Calculated properties

Task: estimate the r²SCAN result for Be2 Co4 Ge1 Si1 in P4/mmm, #123.
Answer: shear modulus 119 GPa and Young's modulus 303 GPa

Q: What does Boltzmann equation in PET-MAD, on a structure that the potential relaxed and DFT didn't give for Mn4 Si7 in P-4c2, #116 (temperature: 300)?
A: The share of the lattice thermal conductivity that is tunnelling between modes at 300 K by the Boltzmann equation in a learned potential is 42.78 %, the share of the heat-carrying phonons' scattering that is by four-phonon collisions at 300 K by the Boltzmann equation in a learned potential is 5.0 %, the free path beyond which half of the heat is carried at 300 K by the Boltzmann equation in a learned potential is 3.2 nm, the lattice thermal conductivity along a at 300 K by the Boltzmann equation in a learned potential is 2.61 W/(m K), the lattice thermal conductivity along b at 300 K by the Boltzmann equation in a learned potential is 2.61 W/(m K) and the lattice thermal conductivity along c at 300 K by the Boltzmann equation in a learned potential is 1.75 W/(m K).
Experimentally, MnSi1.75 (alloy) has a thermal conductivity of 3.25 W/(m K) (single crystal, along a, lattice part, Wiedemann-Franz carrier part subtracted) and a thermal conductivity of 2.53 W/(m K) (single crystal, along c, lattice part, Wiedemann-Franz carrier part subtracted).

Task: estimate the r²SCAN result for Pd2Si in P-62m.
Answer: spin polarisation of the current, negative for the minority spin 0.00 %, lowest plasma frequency of any direction 4.19 eV, highest plasma frequency of any direction 4.94 eV, resistivity times mean free path 18.9 10⁻¹⁶ Ω m², resistivity times mean free path, along the best axis 14.7 10⁻¹⁶ Ω m² and resistivity times mean free path, along the worst axis 22.0 10⁻¹⁶ Ω m²

Task: estimate the r²SCAN+U, with HSE06's ε∞ result for Al1 F12 Mn2 Na5 in P-1, #2.
Answer: highest vibration at Γ, with the longitudinal shift 686 cm⁻¹ and polar coupling factor 1/ε∞ − 1/ε0 0.411

Task: estimate the r²SCAN result for Cd1 N2 Ti1 in Pna2_1, #33.
Answer: net moment 0.00 μB/atom

Task: estimate the HSE result for F2 Ge1 O1 in Pna2_1, #33.
Answer: net moment 0.00 μB/atom

Task: estimate the r²SCAN result for Ce3 La9 N13 in R3, #146.
Answer: shear modulus 26 GPa and Young's modulus 73 GPa

Q: What does Boltzmann equation in r²SCAN+U, with Pb's mass set to 40 give for PbVO3 in P4mm (temperature: 300, mass of: Pb, mass: 40.0) (remark: without scattering by spins)?
A: The mean lattice thermal conductivity at 300 K by the Boltzmann equation in r2SCAN+U, with one element's mass changed is 14.00 W/(m K), the lattice thermal conductivity in its best direction at 300 K by the Boltzmann equation in r2SCAN+U, with one element's mass changed is 16.81 W/(m K), the lattice thermal conductivity in its worst direction at 300 K by the Boltzmann equation in r2SCAN+U, with one element's mass changed is 8.37 W/(m K), the ratio of the best direction's lattice thermal conductivity to the worst's at 300 K by the Boltzmann equation in r2SCAN+U, with one element's mass changed is 2.01, the mean lattice thermal conductivity with one isotope of each element at 300 K by the Boltzmann equation in r2SCAN+U, with one element's mass changed is 14.01 W/(m K) and the lattice thermal conductivity along a at 300 K by the Boltzmann equation in r2SCAN+U, with one element's mass changed is 16.81 W/(m K).

Q: What does r²SCAN give for Ba1 O1 S1 Zn1 in P6_3mc, #186?
A: The energy of formation is -1.99 eV/atom.

Q: What does optB86b-vdW give for O1 Rb3 in P-3m1, #164?
A: The density is 2.61 g/cm³, the energy above competing phases is 100 meV/atom and the states at Fermi level is 0.27 per eV per atom.

Task: estimate the r²SCAN result for Al1 Ge2 O6 Tl1 in I4_1/a, #88.
Answer: shear modulus 20 GPa and Young's modulus 52 GPa

Q: What does phonons alone in r²SCAN, at 300 K give for SmPd5Ag4 in P4/mmm?
A: The mean free path of electrons at 300 K in r2SCAN is 32.0 nm.

Task: estimate the Boltzmann equation in r²SCAN result for N2 Sn1 Zn1 in P-4m2, #115 (temperature: 300, grain: 20).
Answer: mean lattice thermal conductivity at 300 K by the Boltzmann equation in r2SCAN 61.08 W/(m K), lattice thermal conductivity in its worst direction at 300 K by the Boltzmann equation in r2SCAN 51.31 W/(m K), ratio of the best direction's lattice thermal conductivity to the worst's at 300 K by the Boltzmann equation in r2SCAN 1.29, mean width of the phonons, as a share of their frequency, at 300 K by the Boltzmann equation in r2SCAN 0.40 %, share of the lattice thermal conductivity that is tunnelling between modes at 300 K by the Boltzmann equation in r2SCAN 0.00 % and mean lattice thermal conductivity in r2SCAN at 300 K in grains of 20 nm 10.9 W/(m K)

Q: What does r²SCAN give for As2 Ni1 Sc2 in P6_3/mmc, #194?
A: The net moment is 0.00 μB/atom.

Task: estimate the a fit to the RPA's screening (on r²SCAN's bands) result for HgBe4I10 in I-4.
Answer: inverse range of the screening 1.02 Å⁻¹

Q: What does r²SCAN give for the Er1 Hg1 Sn1 (10-12) surface in P6_3/mmc, #194?
A: The surface energy is 0.96 J/m2.

Q: What does r²SCAN give for Ca7 Ir1 Zn1 Zr1 in P4/nmm, #129?
A: The width of the hyperbolic range of photon energy is 0.00 eV, the chroma C* is 12, the lightness L* is 77, the redness a* is 6, the yellowness b* is 10 and the least plasma energy over polarisations is 2.22 eV.

Q: What does r²SCAN+rVV10 give for Ag1 Bi8 Cu7 O8 S6 Se2 in Pm, #6?
A: The density is 8.49 g/cm³, the energy above competing phases is 12 meV/atom and the cohesive energy is 3.88 eV/atom.

Q: What does r²SCAN give for Al1 As1 Cd1 Se1 in P3m1, #156?
A: The volume is 25.4 Å³/atom.

Q: What does HSE give for S2 Se12 Si7 in C2, #5?
A: The calculated least direct gap is 3.61 eV, the density is 2.11 g/cm³ and the energy above competing phases is 16 meV/atom.

Task: estimate the GGA-PBEsol result for Li3Pd4Be16Al in P-43m.
Answer: resistivity at 300 K of a square wire 8 nm wide 37.4 μΩ cm

Task: estimate the Boltzmann equation in r²SCAN+U result for B1 Mo1 O3 in P6_322, #182 (remark: without scattering by spins).
Answer: ratio of the best direction's lattice thermal conductivity to the worst's at 300 K by the Boltzmann equation in r2SCAN+U 1.11, lattice thermal conductivity in its worst direction at 300 K by the Boltzmann equation in r2SCAN+U 26.99 W/(m K) and mean lattice thermal conductivity in r2SCAN+U at 300 K 27.9 W/(m K)

Q: What does r²SCAN give for Ga2 Pd1 Tm1 in Cmcm, #63 (remark: 4f moments left out)?
A: The net moment is 0.00 μB/atom.

Q: What does linear response in PBEsol give for C3 Cl2 Nb2 Ti2 in P-3m1, #164?
A: The electron-phonon coupling λ is 0.49.